Relaxed structures from a DFT study of the aqueous equilibrium [Cu(CH2N5)2(H2O)3] ⇌ [Cu(CH2N5)2(OH)(H2O)2]⁻ + H⁺; ligand, in any protonation state: 5-aminotetrazolate

They can include metastable forms and fragments. Learned potentials proposed many of the starting structures.

A dissolved species (2 C, 1 Cu, 7 H, 10 N and 2 O atoms, charge -1, doublet), relaxed in B3LYP-D4 in a continuum of water:
22
pbc="F F F"
Cu -0.394 -0.001 -0.129
N -2.277 -1.848 2.195
C -1.09 -2.343 1.743
N -0.334 -1.756 0.795
N 0.713 -2.593 0.59
N 0.588 -3.614 1.373
N -0.53 -3.503 2.117
H -2.436 -0.861 1.975
H -2.577 -2.17 3.11
N 2.319 1.687 -1.326
C 1.077 2.298 -1.447
N -0.06 1.765 -0.966
N -1.044 2.618 -1.312
N -0.521 3.595 -1.987
N 0.814 3.434 -2.091
H 2.593 1.53 -0.353
H 3.053 2.206 -1.808
O -1.932 0.592 0.841
O 1.03 -0.805 -1.408
H -2.137 1.489 0.537
H 1.755 -0.149 -1.54
H 1.391 -1.572 -0.91

A dissolved species (2 C, 1 Cu, 9 H, 10 N and 3 O atoms, charge -1, doublet), relaxed in B3LYP-D4 in a continuum of water:
25
pbc="F F F"
Cu 0.002 -0.18 -0.223
N -2.153 -2.662 0.824
C -0.892 -2.636 1.355
N 0.045 -1.738 1.003
N 1.151 -2.06 1.708
N 0.89 -3.098 2.439
N -0.383 -3.498 2.246
H -2.442 -1.736 0.484
H -2.844 -3.152 1.386
N -1.352 3.054 -0.646
C -0.256 2.664 -1.363
N 0.271 1.426 -1.359
N 1.301 1.466 -2.236
N 1.381 2.656 -2.736
N 0.42 3.445 -2.218
H -1.428 4.05 -0.465
H -1.606 2.451 0.134
O -1.883 0.119 0.13
O 1.695 0.69 1.415
O 1.654 -1.02 -1.298
H -2.287 0.527 -0.649
H 2.483 0.972 0.926
H 1.886 -0.23 1.696
H 1.952 -0.245 -1.831
H 2.395 -1.266 -0.723

A dissolved species (2 C, 1 Cu, 7 H, 10 N and 2 O atoms, charge -1, doublet), relaxed in B3LYP-D4 in a continuum of water:
22
pbc="F F F"
Cu 0.402 -0.282 -0.126
N -1.842 -0.949 2.419
C -0.974 0.038 2.616
N -0.019 0.434 1.752
N 0.625 1.477 2.321
N 0.136 1.745 3.468
N -0.869 0.861 3.682
H -2.444 -1.257 3.175
H -1.641 -1.532 1.578
N 1.326 1.35 -3.05
C 0.71 0.135 -3.163
N 0.27 -0.587 -2.113
N -0.331 -1.677 -2.643
N -0.249 -1.611 -3.933
N 0.398 -0.486 -4.308
H 1.908 1.619 -3.839
H 1.722 1.508 -2.113
O 1.858 0.974 -0.339
O -0.632 -1.885 0.236
H -1.415 0.875 4.543
H 1.912 1.51 0.465
H -0.851 -2.263 -0.63

A dissolved species (2 C, 1 Cu, 7 H, 10 N and 2 O atoms, charge -1, doublet), relaxed in B3LYP-D4 in a continuum of water:
22
pbc="F F F"
Cu -0.278 -0.354 -0.258
N -2.911 -1.674 1.636
C -3.121 -1.35 0.329
N -2.158 -0.918 -0.509
N -2.758 -0.769 -1.716
N -4.005 -1.092 -1.601
N -4.281 -1.465 -0.334
H -3.731 -1.658 2.236
H -2.047 -1.292 2.031
N 4.254 2.079 1.086
C 3.237 1.549 0.329
N 2.219 0.832 0.82
N 1.459 0.594 -0.257
N 1.975 1.131 -1.333
N 3.105 1.747 -1.001
H 5.105 2.29 0.57
H 4.432 1.598 1.965
O -0.124 -0.429 -2.315
O -0.296 -0.601 1.636
H 0.429 0.315 -2.619
H -1.036 -0.321 -2.66
H 0.53 -0.212 1.965

A dissolved species (2 C, 1 Cu, 9 H, 10 N and 3 O atoms, charge -1, doublet), relaxed in B3LYP-D4 in a continuum of water:
25
pbc="F F F"
Cu -0.079 0.058 0.067
N 2.079 2.662 -0.844
C 0.846 2.966 -0.348
N -0.075 2.05 0.007
N -1.169 2.755 0.375
N -0.916 4.018 0.255
N 0.34 4.2 -0.199
H 2.788 3.382 -0.742
H 2.371 1.695 -0.657
N 0.881 -2.634 2.101
C 0.137 -2.868 0.974
N -0.306 -1.916 0.138
N -1.043 -2.558 -0.794
N -1.042 -3.825 -0.527
N -0.314 -4.067 0.58
H 1.383 -3.444 2.456
H 1.448 -1.789 2.078
O -1.089 -0.191 -2.238
O 1.843 -0.034 -0.104
O -2.037 0.272 0.853
H -1.298 -1.123 -1.998
H -1.945 0.264 -2.244
H 2.096 -0.954 -0.267
H -2.713 -0.162 0.309
H -2.187 1.245 0.768

A dissolved species (2 C, 1 Cu, 7 H, 10 N and 2 O atoms, charge -1, doublet), relaxed in B3LYP-D4 in a continuum of water:
22
pbc="F F F"
Cu -1.475 -0.275 0.002
N 1.867 -1.185 -0.823
C 1.17 -0.303 -1.599
N -0.084 0.126 -1.362
N -0.354 1.022 -2.345
N 0.679 1.122 -3.114
N 1.663 0.31 -2.685
H 2.657 -1.632 -1.282
H 1.317 -1.813 -0.244
N 1.057 1.622 1.393
C 0.814 0.371 1.897
N -0.174 -0.446 1.491
N -0.109 -1.539 2.285
N 0.869 -1.378 3.118
N 1.478 -0.191 2.913
H 0.739 1.785 0.441
H 1.995 1.975 1.566
O -2.82 0.485 -1.417
O -2.952 -0.913 0.986
H -3.467 1.105 -1.044
H -2.236 1.006 -2.016
H -2.636 -1.255 1.835

A dissolved species (2 C, 1 Cu, 9 H, 10 N and 3 O atoms, charge -1, doublet), relaxed in B3LYP-D4 in a continuum of water:
25
pbc="F F F"
Cu -0.876 -1.001 0.231
N 1.434 1.295 -1.324
C 1.723 -0.037 -1.2
N 0.929 -0.966 -0.638
N 1.632 -2.124 -0.696
N 2.777 -1.895 -1.251
N 2.881 -0.596 -1.584
H 1.999 1.785 -2.013
H 0.45 1.54 -1.362
N 0.782 0.991 2.617
C -0.056 1.582 1.709
N -0.788 0.92 0.801
N -1.499 1.859 0.142
N -1.212 3.022 0.638
N -0.312 2.896 1.63
H 1.487 1.608 3.012
H 1.151 0.083 2.344
O -0.841 -3.043 -0.245
O -2.483 -1.354 1.189
O -2.036 -0.059 -1.85
H -1.123 -3.592 0.505
H 0.124 -3.209 -0.372
H -2.768 -0.538 1.625
H -2.023 0.803 -1.376
H -1.352 0.029 -2.532

A dissolved species (2 C, 1 Cu, 7 H, 10 N and 2 O atoms, charge -1, doublet), relaxed in B3LYP-D4 in a continuum of water:
22
pbc="F F F"
Cu -0.088 0.251 -0.882
N 2.797 -1.473 -1.265
C 2.347 -1.301 0.013
N 1.216 -0.639 0.339
N 1.106 -0.744 1.681
N 2.109 -1.426 2.132
N 2.914 -1.802 1.118
H 2.456 -0.74 -1.901
H 3.782 -1.707 -1.346
N -0.877 1.188 2.537
C -1.857 0.963 1.613
N -1.647 0.55 0.345
N -2.879 0.512 -0.225
N -3.761 0.881 0.642
N -3.168 1.172 1.813
H -0.071 0.554 2.446
H -1.223 1.286 3.488
O -1.51 0.027 -2.404
O 1.27 0.728 -2.125
H -2.349 0.208 -1.902
H -1.457 0.694 -3.107
H 0.888 0.818 -3.01

A dissolved species with 12 outer waters (2 C, 1 Cu, 33 H, 10 N and 15 O atoms, charge -1, doublet), relaxed in B3LYP-D4 in a continuum of water:
61
pbc="F F F"
Cu 1.043 -0.209 0.116
N 3.572 2.237 -0.031
C 2.329 2.592 0.414
N 1.29 1.745 0.532
N 0.235 2.5 0.884
N 0.618 3.73 0.986
N 1.926 3.837 0.699
H 4.333 2.844 0.262
H 3.752 1.228 0.025
N 1.139 -2.77 2.393
C 0.662 -3.043 1.137
N 0.652 -2.179 0.107
N 0.021 -2.818 -0.895
N -0.332 -3.994 -0.486
N 0.042 -4.181 0.787
H 1.314 -3.6 2.956
H 1.899 -2.08 2.456
O 0.566 0.412 -2.091
O 2.969 -0.49 0.024
O -0.932 0.068 0.753
H 0.465 -0.359 -2.697
H -0.307 0.875 -2.111
H 3.129 -1.383 -0.313
H -1.584 -0.301 0.093
H -1.049 1.04 0.802
O -2.473 -1.093 -1.099
H -3.079 -1.777 -0.7
H -1.736 -1.618 -1.458
O 0.315 -1.93 -3.529
H -0.528 -2 -4.004
H 0.148 -2.342 -2.644
O -3.938 -3.105 -0.044
H -3.599 -3.824 -0.626
H -3.492 -3.277 0.821
O -1.27 -1.322 3.16
H -0.406 -1.787 3.135
H -1.233 -0.76 2.355
O 2.687 2.031 -2.872
H 3.144 2.189 -2.022
H 1.922 1.464 -2.62
O -2.992 3.343 -0.402
H -3.815 3.717 -0.748
H -2.509 4.108 0
O -2.663 -5.085 -1.575
H -1.77 -4.782 -1.269
H -2.674 -4.911 -2.528
O -1.972 1.476 -2.181
H -2.271 2.167 -1.545
H -2.357 0.642 -1.846
O -1.59 5.381 0.826
H -1.395 6.124 0.234
H -0.726 4.902 0.934
O -2.531 -3.654 2.288
H -2.163 -2.801 2.623
H -1.756 -4.095 1.892
O 3.3 -0.711 2.643
H 2.89 0.083 3.017
H 3.228 -0.59 1.647
O 3.357 6.216 0.764
H 2.838 5.368 0.72
H 3.361 6.549 -0.146

A dissolved species with 12 outer waters (2 C, 1 Cu, 33 H, 10 N and 15 O atoms, charge -1, doublet), relaxed in B3LYP-D4 in a continuum of water:
61
pbc="F F F"
Cu -0.778 -0.413 0.354
N 1.253 2.046 -1.009
C 0.152 2.443 -0.293
N -0.726 1.602 0.283
N -1.682 2.38 0.821
N -1.392 3.62 0.587
N -0.253 3.707 -0.114
H 2.036 2.701 -0.946
H 1.506 1.073 -0.767
N 0.883 -2.667 2.469
C -0.036 -3.127 1.576
N -0.875 -2.36 0.855
N -1.657 -3.22 0.175
N -1.305 -4.43 0.455
N -0.286 -4.424 1.334
H 1.61 -3.328 2.73
H 1.215 -1.714 2.334
O -1.299 -0.714 -1.949
O 1.142 -0.489 0.089
O -2.8 -0.232 0.827
H -0.784 -1.513 -2.226
H -2.226 -1.011 -1.943
H 1.441 -1.379 -0.169
H -3.337 -0.745 0.169
H -3.061 0.702 0.743
O 2.404 3.134 2.284
H 2.378 2.152 2.217
H 2.746 3.448 1.421
O 1.264 5.922 -0.674
H 1.139 6.16 -1.605
H 0.633 5.164 -0.509
O 2.309 0.346 2.251
H 1.888 0.019 1.387
H 3.216 0.009 2.235
O -3.744 2.835 2.904
H -3.096 2.441 2.288
H -3.662 3.792 2.708
O 0.188 -2.909 -2.686
H -0.28 -3.764 -2.565
H 0.942 -2.951 -2.053
O -3.079 5.436 1.889
H -2.542 5.957 2.505
H -2.424 4.892 1.379
O 0.492 1.844 -3.762
H 0.923 2.585 -4.213
H 0.774 1.932 -2.819
O -3.757 -1.928 -1.034
H -3.098 -2.578 -0.666
H -4.617 -2.372 -1.038
O 2.261 -3.027 -0.843
H 3.141 -2.915 -1.23
H 2.268 -3.924 -0.426
O 3.309 4.158 -0.211
H 4.198 4.54 -0.266
H 2.685 4.897 -0.419
O -1.125 -5.38 -2.216
H -1.233 -5.274 -1.244
H -0.529 -6.137 -2.322
O 2.111 -5.495 0.393
H 1.226 -5.309 0.796
H 1.952 -6.211 -0.242

A dissolved species with 12 outer waters (2 C, 1 Cu, 31 H, 10 N and 14 O atoms, charge -1, doublet), relaxed in B3LYP-D4 in a continuum of water:
58
pbc="F F F"
Cu 0.712 0.926 0.139
N -2.517 0.618 1.569
C -2.383 0.737 0.21
N -1.21 0.822 -0.441
N -1.517 0.829 -1.753
N -2.799 0.758 -1.884
N -3.385 0.695 -0.674
H -3.389 0.986 1.943
H -1.668 0.905 2.074
N 5.595 0.717 2.272
C 4.543 1.135 1.504
N 3.373 0.493 1.395
N 2.638 1.283 0.601
N 3.31 2.342 0.255
N 4.522 2.285 0.802
H 6.503 1.098 2.018
H 5.613 -0.275 2.491
O 1.117 1.4 -1.881
O 0.21 0.932 2.018
H 1.414 2.347 -1.978
H 0.235 1.32 -2.307
H 0.929 1.335 2.525
O 2.379 -2.092 1.867
H 1.554 -1.968 2.397
H 2.786 -1.19 1.827
O -4.616 -0.831 -3.366
H -5.284 -0.781 -2.654
H -3.939 -0.181 -3.07
O -5.825 -0.553 -0.719
H -6.553 -0.034 -0.346
H -5.005 0.009 -0.616
O 0.014 -1.474 3.163
H -0.791 -1.884 2.79
H 0.056 -0.571 2.729
O -4.795 -2.934 0.3
H -5.228 -2.085 0.056
H -4.059 -2.688 0.903
O 1.1 -1.333 -0.435
H 1.59 -1.719 0.333
H 1.751 -1.283 -1.17
O 2.137 3.869 -1.737
H 2.778 4.096 -2.428
H 2.673 3.473 -1
O -3.328 -3.034 -2.095
H -3.877 -3.069 -1.276
H -3.72 -2.295 -2.61
O -1.097 -2.976 -0.435
H -1.754 -2.859 -1.158
H -0.354 -2.349 -0.589
O 6.468 4.236 0.407
H 5.767 3.549 0.564
H 6.394 4.839 1.161
O -2.46 -2.27 1.804
H -1.937 -2.502 0.992
H -2.547 -1.291 1.769
O 2.861 -0.65 -2.47
H 2.713 -1.022 -3.352
H 2.305 0.161 -2.435

A dissolved species with 12 outer waters (2 C, 1 Cu, 31 H, 10 N and 14 O atoms, charge -1, doublet), relaxed in B3LYP-D4 in a continuum of water:
58
pbc="F F F"
Cu 0.808 0.608 0.015
N -2.301 0.009 1.64
C -2.132 -0.287 0.334
N -1.023 -0.033 -0.395
N -1.306 -0.434 -1.655
N -2.504 -0.903 -1.685
N -3.065 -0.832 -0.467
H -3.083 -0.426 2.136
H -1.459 0.245 2.162
N 5.633 2.009 1.695
C 4.529 1.887 0.905
N 3.446 1.156 1.203
N 2.616 1.38 0.171
N 3.14 2.19 -0.699
N 4.352 2.536 -0.269
H 6.494 2.325 1.238
H 5.757 1.285 2.396
O 1.276 0.084 -1.929
O 0.438 0.812 1.893
H 1.724 0.77 -2.452
H 0.409 -0.118 -2.356
H 1.258 1.095 2.325
O -3.752 -1.718 -4.04
H -3.581 -1.009 -4.679
H -3.307 -1.421 -3.203
O -7.295 -0.729 -1.371
H -7.097 0.22 -1.404
H -6.645 -1.102 -0.726
O 6.236 4.051 -1.56
H 5.488 3.549 -1.121
H 6.022 4.988 -1.437
O -0.956 3.163 1.776
H -1.878 2.884 1.682
H -0.452 2.31 1.837
O 0.59 -1.845 2.612
H 0.464 -0.891 2.378
H 0.27 -2.34 1.824
O 3.225 -1.634 1.701
H 3.343 -0.657 1.652
H 2.34 -1.752 2.121
O 8.063 3.124 0.284
H 8.608 2.457 -0.159
H 7.486 3.494 -0.429
O -6.518 -2.064 -3.726
H -6.78 -1.565 -2.922
H -5.549 -1.916 -3.813
O -5.445 -1.859 0.322
H -5.433 -2.816 0.165
H -4.564 -1.516 -0.026
O -4.695 -1.278 2.929
H -5.315 -0.634 3.301
H -5.067 -1.508 2.045
O 2.342 -2.394 -0.813
H 2.138 -1.58 -1.309
H 2.726 -2.084 0.045
O -0.02 -3.296 0.292
H 0.78 -2.987 -0.201
H -0.777 -3.002 -0.235

A dissolved species with 12 outer waters (2 C, 1 Cu, 35 H, 10 N and 16 O atoms, charge -1, doublet), relaxed in B3LYP-D4 in a continuum of water:
64
pbc="F F F"
Cu 0.72 -0.006 -0.523
N 2.671 2.684 -1.459
C 1.462 2.944 -0.866
N 0.588 1.992 -0.501
N -0.499 2.639 -0.043
N -0.288 3.913 -0.131
N 0.929 4.151 -0.645
H 3.347 3.442 -1.381
H 3.032 1.76 -1.172
N 1.979 -2.145 1.844
C 1.239 -2.686 0.82
N 0.688 -1.975 -0.177
N -0.012 -2.856 -0.912
N 0.109 -4.028 -0.383
N 0.888 -3.973 0.71
H 2.555 -2.822 2.341
H 2.502 -1.311 1.573
O 0.591 -0.28 -2.842
O 2.655 0.113 -0.342
O -1.37 -0.006 -0.315
H -0.332 -0.434 -3.1
H 0.889 0.524 -3.329
H 3.072 -0.725 -0.585
H -1.783 -0.454 -1.101
H -1.665 0.924 -0.302
O -0.041 -0.854 3.517
H 0.674 -1.327 3.038
H -0.864 -1.068 3.006
O -0.202 8.104 0.214
H 0.545 7.653 -0.241
H -0.862 7.389 0.355
O -2.012 -1.591 -2.381
H -2.856 -2.066 -2.38
H -1.352 -2.213 -1.982
O -2.795 -3.959 1.821
H -2.025 -4.518 2.072
H -3.044 -4.226 0.906
O -2.272 -1.291 2.035
H -1.987 -0.92 1.174
H -2.433 -2.257 1.889
O 1.894 6.71 -1.042
H 1.885 6.864 -1.999
H 1.564 5.776 -0.93
O 3.038 1.427 1.995
H 2.938 0.916 1.15
H 2.115 1.583 2.292
O 0.361 1.771 2.865
H 0.18 0.825 3.099
H -0.18 1.947 2.078
O -0.524 -5.389 2.654
H 0.114 -4.992 2.011
H -0.529 -6.337 2.451
O 1.711 1.935 -4.053
H 2.132 2.294 -3.235
H 1.09 2.624 -4.335
O -1.998 5.975 0.621
H -1.426 5.21 0.343
H -2.724 5.99 -0.021
O -3.546 -4.609 -0.779
H -2.828 -5.218 -1.084
H -4.355 -5.141 -0.799
O -1.348 -6.094 -1.491
H -1.258 -6.89 -0.946
H -0.748 -5.42 -1.069

A dissolved species with 12 outer waters (2 C, 1 Cu, 35 H, 10 N and 16 O atoms, charge -1, doublet), relaxed in B3LYP-D4 in a continuum of water:
64
pbc="F F F"
Cu -0.158 -0.407 -0.803
N 1.763 2.251 -2.001
C 0.514 2.508 -1.514
N -0.352 1.56 -1.118
N -1.494 2.207 -0.813
N -1.317 3.474 -0.999
N -0.07 3.714 -1.435
H 2.408 3.036 -1.959
H 2.138 1.356 -1.654
N 1.2 -2.218 1.714
C 0.488 -2.902 0.763
N -0.111 -2.331 -0.295
N -0.789 -3.312 -0.917
N -0.607 -4.415 -0.266
N 0.19 -4.208 0.793
H 1.756 -2.806 2.347
H 1.717 -1.418 1.349
O -0.864 -0.8 -3.003
O 1.784 -0.272 -0.853
O -2.107 -0.337 0.008
H -1.081 -1.73 -3.166
H -1.713 -0.3 -3.084
H 2.183 -1.142 -0.988
H -2.704 -0.971 -0.475
H -2.435 0.57 -0.155
O -1.056 -0.508 2.634
H -0.3 -1.117 2.496
H -1.522 -0.507 1.773
O 0.988 0.761 -4.462
H 1.331 1.348 -3.759
H 0.364 0.169 -3.991
O 2.709 1.12 1.254
H 1.909 1.351 1.783
H 2.371 0.589 0.482
O -0.347 4.377 2.321
H -1.218 4.579 1.913
H 0.303 4.744 1.681
O 1.41 5.288 0.318
H 0.891 4.91 -0.436
H 1.503 6.234 0.129
O -3.04 0.866 -3.074
H -3.9 0.469 -2.866
H -2.819 1.399 -2.288
O 3.702 3.615 0.556
H 2.923 4.203 0.469
H 3.328 2.726 0.771
O 0.535 1.788 2.8
H -0.14 1.078 2.718
H 0.1 2.646 2.584
O 1.17 -6.078 2.554
H 1.688 -6.723 2.05
H 0.784 -5.459 1.871
O -2.719 4.951 0.896
H -2.776 5.896 0.692
H -2.306 4.536 0.097
O -1.594 -6.968 -0.887
H -1.248 -6.067 -0.666
H -1.259 -7.538 -0.179
O 2.725 -4.026 3.553
H 2.211 -4.824 3.277
H 2.485 -3.885 4.481
O -3.39 -2.281 -1.346
H -3.6 -2.005 -2.252
H -2.535 -2.765 -1.42
